amorphous SiO$_2$ functionalized with 4.1 Si-CH$_3$ groups per square nanometer, RuO4 adsorbed, 1.45 nm² surface unit cell by r2SCAN+rVV10 (remark: not checked against measurements; a lower, reacted state exists; one patch of a glass that a learned potential made; the slab may have a lower form) → molecular adsorption energy (negative if bound) -0.55 eV